First-principles data

scalar-relativistic MP2 gives an isolated system of one neutral potassium atom and one neutral iridium atom (lowest-lying state found, measured from the free-atom dissociation limit) (remark: not checked against measurements; lacks spin-orbit coupling, which matters here) an energy relative to the separated atoms at R = 1 Å of 137.3 eV, an energy relative to the separated atoms at R = 1.1 Å of 85.25 eV, an energy relative to the separated atoms at R = 1.2 Å of 53.15 eV, an energy relative to the separated atoms at R = 1.3 Å of 32.74 eV, an energy relative to the separated atoms at R = 1.4 Å of 19.62 eV and an energy relative to the separated atoms at R = 1.8 Å of 1.181 eV. scalar-relativistic LDA predicts that an isolated system of one neutral neon atom and one neutral niobium atom (lowest-lying state found, measured from the free-atom dissociation limit) (remark: not checked against measurements) has an energy relative to the separated atoms at R = 0.5 Å of 837.2 eV, an energy relative to the separated atoms at R = 0.6 Å of 467.4 eV, an energy relative to the separated atoms at R = 0.7 Å of 265.0 eV, an energy relative to the separated atoms at R = 0.8 Å of 157.7 eV, an energy relative to the separated atoms at R = 0.9 Å of 99.12 eV and an energy relative to the separated atoms at R = 1 Å of 64.44 eV. scalar-relativistic MP2 gives an isolated system of one neutral potassium atom and one neutral xenon atom (lowest-lying state found, measured from the free-atom dissociation limit) (remark: not checked against measurements) an energy relative to the separated atoms at R = 1.5 Å of 38.59 eV, an energy relative to the separated atoms at R = 1.6 Å of 28.86 eV, an energy relative to the separated atoms at R = 1.8 Å of 16.12 eV, an energy relative to the separated atoms at R = 2 Å of 8.886 eV, an energy relative to the separated atoms at R = 2.2 Å of 4.814 eV and an energy relative to the separated atoms at R = 2.4 Å of 2.570 eV. scalar-relativistic Hartree-Fock predicts that an isolated pair of neutral Ti and Lu atoms (lowest electronic state found, relative to the separate atoms) (remark: not checked against measurements) has an energy relative to the separated atoms at R = 0.7 Å of 615.6 eV, an energy relative to the separated atoms at R = 0.8 Å of 362.3 eV, an energy relative to the separated atoms at R = 0.9 Å of 219.3 eV, an energy relative to the separated atoms at R = 1 Å of 137.2 eV, an energy relative to the separated atoms at R = 1.1 Å of 88.60 eV and an energy relative to the separated atoms at R = 1.2 Å of 58.69 eV. scalar-relativistic r2SCAN gives a homonuclear pair of neutral calcium atoms in isolation (lowest-lying state found, measured from the free-atom dissociation limit) (remark: not checked against measurements) an energy relative to the separated atoms at R = 3 Å of 0.235 eV, an energy relative to the separated atoms at R = 3.25 Å of 0.054 eV, an energy relative to the separated atoms at R = 3.5 Å of -0.050 eV and an energy relative to the separated atoms at R = 3.75 Å of -0.198 eV. scalar-relativistic MP2 gives an isolated system of one neutral chlorine atom and one neutral gold atom (lowest-lying state found, measured from the free-atom dissociation limit) (remark: not checked against measurements) an energy relative to the separated atoms at R = 1.1 Å of 85.54 eV, an energy relative to the separated atoms at R = 1.2 Å of 53.36 eV, an energy relative to the separated atoms at R = 1.3 Å of 32.89 eV, an energy relative to the separated atoms at R = 1.4 Å of 19.61 eV, an energy relative to the separated atoms at R = 1.5 Å of 10.94 eV and an energy relative to the separated atoms at R = 1.6 Å of 5.306 eV. scalar-relativistic ωB97M-V predicts that a homonuclear pair of neutral fluorine atoms in isolation (lowest-lying state found, measured from the free-atom dissociation limit) (remark: not checked against measurements) has an energy relative to the separated atoms at R = 0.7 Å of 56.51 eV, an energy relative to the separated atoms at R = 0.8 Å of 28.57 eV, an energy relative to the separated atoms at R = 0.9 Å of 13.62 eV, an energy relative to the separated atoms at R = 1 Å of 5.630 eV, an energy relative to the separated atoms at R = 1.1 Å of 1.441 eV and an energy relative to the separated atoms at R = 1.2 Å of -0.620 eV. scalar-relativistic r2SCAN gives an isolated system of one neutral nitrogen atom and one neutral iridium atom (lowest-lying state found, measured from the free-atom dissociation limit) (remark: not checked against measurements) an energy relative to the separated atoms at R = 0.2 Å of 8447.0 eV, an energy relative to the separated atoms at R = 0.25 Å of 5191.3 eV, an energy relative to the separated atoms at R = 0.3 Å of 3380.9 eV, an energy relative to the separated atoms at R = 0.35 Å of 2264.7 eV, an energy relative to the separated atoms at R = 0.4 Å of 1564.0 eV and an energy relative to the separated atoms at R = 0.45 Å of 1113.3 eV.